We ran ωB97M-V/C-PCM//B3LYP-D4 on the aqueous cleavage of the Si-F bond of Si(OSiH3)3-F (a cluster model of fluorinated SiO2) by H3PO4 (associative attack at 1 molar etchant, with 3 more water molecules included explicitly) (remark: this method missed its lab check) and found that its Gibbs free energy of the intermediate (adduct) relative to the separated reactants at 25 °C is 35.2 kJ/mol.